First-principles data

Task: estimate the DFT (r2SCAN) result for a nearest-neighbor C_O–Cu_i pair in monoclinic HfO2 (charge -1, at a 4-fold site of O, C1 symmetry, local vibrational mode: the only one) (remark: may lie within the host's longitudinal optical band).
Answer: share of the mode's kinetic energy (on the defect's C) 0.85 and share of the mode's kinetic energy (on a Cu 1.91 Å from the defect's C) 0.02

Q: What does DFT (r2SCAN) give for interstitial H next to interstitial N in diamond cubic Si [Fd-3m] (charge 0, C1 symmetry, local vibrational mode: the 4th highest of 4) (remark: the structure may be metastable in r2SCAN)?
A: The share of the mode's kinetic energy (on a Si 1.71 Å from the defect's N) is 0.34, the share of the mode's kinetic energy (on a Si 1.70 Å from the defect's N) is 0.34, the share of the mode's kinetic energy (on the defect's N) is 0.27 and the angle of the motion from a ⟨110⟩ direction (for the defect's N) is 5 degrees.